Computed values

At the r2SCAN on HSE06 geometries level, Sc incorporated on the Hf sublattice in polar orthorhombic HfO2 (Pca21, #29) (charge +1, spin 1, about C1 symmetry, nucleus: O with 3 Hf at 2.03 to 2.23 Å, 2.57 Å from the atom with the most spin) (remark: a lower, rearranged state exists; the electron may be partly the host's own; in a test radical the isotropic part was over 25% off the all-electron value) shows a ¹⁷O isotropic hyperfine coupling constant of -9.83 MHz and a ¹⁷O anisotropic HFCC A_aniso (A∥ = A_iso + 2A_aniso) of -9.76 MHz.